Computed values

[DFT (LDA)] B2 nickel monoaluminide (space group Pm-3m), uniaxial strain ∥ [111]: -2%: calculated band gap = 0.0 eV; vs experiment: unstrained NiAl (CsCl structure, Pm-3m): band gap = 0 eV (metallic, no gap)